| formula | system | method | remark | shortest Cl_ads–La_surf bond distance [Å] | largest Cl-H bond length change upon adsorption [Å] |
|---|---|---|---|---|---|
| HCl/hexagonal La2O3(0001) (clean) | molecularly adsorbed at 0.83 per nm² | r2SCAN+rVV10 | at best metastable, as a reacted form is lower in r2SCAN+rVV10 | 3.22 | 0.005 |